[LDA] bilayer of GaSe-type Ga2SSe (S-Ga-Ga-Se from the bottom) on GaSe-type Ga2SSe (Se-Ga-Ga-S from the bottom) midway between AbbA BccB and AbbA CaaC stacking, atomic planes listed from the bottom, A/B/C for anions and a/b/c for cations (remark: not checked against measurements): energy relative to AbbA BccB stacking = 15.75 meV per unit cell, interlayer spacing between the facing atomic planes = 3.123 Å
[r²SCAN+rVV10] parallel bilayer of GaSe-type AlS on GaS with its upper layer shifted 5/6 of the cell's long diagonal from AbbA AbbA stacking, sites lettered from the bottom, anions in capitals, strained to a common lattice, AbbA BccB is at 1/3 (remark: not checked against measurements): energy relative to AbbA BccB stacking = 36.55 meV per unit cell, interlayer spacing between the facing atomic planes = 3.571 Å, electrostatic potential step (vacuum above minus below) = 14.5 mV
[r²SCAN+rVV10] parallel bilayer of GaSe-type GaTe midway between AbbA BccB and AbbA CaaC stacking, atomic planes listed from the bottom, A/B/C for anions and a/b/c for cations (remark: not checked against measurements): energy relative to AbbA BccB stacking = 17.73 meV per unit cell, interlayer spacing between the facing atomic planes = 3.692 Å
[r²SCAN+rVV10] bilayer of GaSe-type In2SSe (S-In-In-Se from the bottom) on GaSe-type In2SSe (Se-In-In-S from the bottom) with its upper layer shifted 5/12 of the cell's long diagonal from AbbA AbbA stacking, sites lettered from the bottom, anions in capitals, AbbA BccB is at 1/3 (remark: not checked against measurements): energy relative to AbbA BccB stacking = 12.85 meV per unit cell, interlayer spacing between the facing atomic planes = 3.060 Å, electrostatic potential step (vacuum above minus below) = 22.6 mV
[r²SCAN+rVV10] a parallel bilayer of GaSe-type AlSe in AbbA AbbA stacking, sites lettered from the bottom, anions in capitals (remark: not checked against measurements): energy relative to AbbA BccB stacking = 59.73 meV per unit cell, interlayer spacing between the facing atomic planes = 3.982 Å
[HSE06-D3(BJ) on r²SCAN+rVV10 geometries] bilayer of GaSe-type GaInSe2 (Se-Ga-In-Se from the bottom) on GaSe-type GaInSe2 (Se-In-Ga-Se from the bottom) midway between AbbA BccB and AbbA CaaC stacking, atomic planes listed from the bottom, A/B/C for anions and a/b/c for cations (remark: not checked against measurements; sensitive to the layer spacing, which this method didn't relax): energy relative to AbbA BccB stacking = 25.69 meV per unit cell
[HSE06-D3(BJ) on r²SCAN+rVV10 geometries] bilayer of GaSe-type In2SeTe (Se-In-In-Te from the bottom) in AbbA CaaC stacking, atomic planes listed from the bottom, A/B/C for anions and a/b/c for cations (remark: not checked against measurements; sensitive to the layer spacing, which this method didn't relax): energy relative to AbbA BccB stacking = 6.70 meV per unit cell